At the r2SCAN level, Ge2Ga2Te5 (Cm) shows a density of states within about 0.2 eV of the Fermi level of 0.266 states/eV per atom.